Calculated properties

1. MoNiIrSi2 [Pbcm]: r2SCAN meta-GGA magnetic moment 0.0 μB/atom
2. Fe2 Mn1 O4 [P4_122]: r2SCAN+U magnetic moment 0.7 μB/atom; vs lab value: Fe2 Mn1 O4 (spinel, Fd-3m): saturation moment per atom 0.643 μB (powder, 4.2 K, at 10 kOe, quenched from 1300 C, slight excess oxygen)
3. Na1 Nb1 O6 Sr1 V1 [P2_1], (102) facet: r2SCAN meta-GGA vacuum work function 4.3 eV
4. Al1 Mn4 Ti5 [P4/mmm]: DFT (PBEsol) density ρ 6.04 g/cm³, E_hull (compound itself excluded from the hull) 4 meV atom⁻¹, DOS(EF) 0.78 per eV per atom